Computed values

AgIn2Te3I (Cm) / r²SCAN+rVV10 / formation energy: -0.4 eV/atom
K2SnH2S3 (P1) / r²SCAN+rVV10 / formation energy: -0.8 eV/atom